Calculated properties

Calculations on IrMnCa2O6 (P21/c, no. 14) with r²SCAN yield a net moment of 0.20 μB/atom. With r2SCAN0, we obtain for RaLiF3 (P63/mmc, no. 194) a net moment of 0.00 μB/atom. Calculations on ZnPt2Tb (P63/mmc, no. 194) with GGA-PBE (remark: 4f moments left out) yield a net moment of 0.00 μB/atom. With GGA-PBE, we obtain for RhFeGe (Pnma, no. 62) a net moment of 0.00 μB/atom.